Calculated properties

At the HISS level, Sn3Mg4 (space group #71) shows a calculated electronic band gap of 0.0 eV.
According to LDA, Pt2CoSc3 (space group #123) (at 8 GPa) has a calculated electronic band gap of 0.0 eV.